First-principles data

V_O + Cl near the interface of o-Hf0.5Zr0.5O2(100) on amorphous Al2O3, in the amorphous Al2O3, 0.7 Å away from interface 1 by HISS (remark: one site in one model; shallow levels aren't counted) => stable charge across the gap of orthorhombic Hf0.5Zr0.5O2 1 e